formula	symmetry	functional	root mean square atomic displacement (Mg, ∥ c, 298 K) [Å]	Mg RMS displacement ⊥ c at 298 K [Å]	root mean square atomic displacement (Zn, ∥ c, 298 K) [Å]	Zn RMS displacement ⊥ c at 298 K [Å]	root mean square atomic displacement (Se, ∥ c, 298 K) [Å]	Se RMS displacement ⊥ c at 298 K [Å]
MgZnSeS	P3m1, No. 156	DFT (r2SCAN)	0.113	0.117	0.113	0.115	0.101	0.110